DFT results

At the r²SCAN, harmonic level, Ni6Ge2B (space group P-62m, hexagonal) shows an ω_max(Γ) (r2SCAN, no LO-TO splitting) of 559 cm-1, a largest-magnitude imaginary frequency in the r2SCAN phonon spectrum (shown as negative, 0 if none) of -23 cm-1, a r2SCAN frequency of the lowest optical mode at Γ (negative values denote imaginary frequencies) of 128 cm-1, an ω_max (r2SCAN) of 628 cm-1 and an ω_min at cell-doubling q-points (r2SCAN, negative if imaginary) of -23 cm-1.